DFT results

## monoclinic Mg2CdZnO4 (space group C2/m)
MACE-MPA-0 (machine-learned potential) results
V/N: 10.9 Å³/atom